Compound	Symmetry	Case	Method	Result
tetragonal Mn3 Pd12 Sb1	P4/mmm	-	PBEsol+DMFT	largest paramagnetic-state d-shell local moment at long times 4.166 Bohr magnetons; highest instantaneous on-site magnetic moment of the d electrons 4.240 Bohr magnetons
Sc5CoZn4	P4/mmm	Al substituting for Zn (8-fold site), 1 in 16	r2SCAN+rVV10	electronic density of states near the Fermi level (within about 0.4 eV) 0.649 states/eV per atom; spin polarization near the Fermi level 4.63 %; largest local spin magnetic moment μ$_{spin}$ 1.420 Bohr magnetons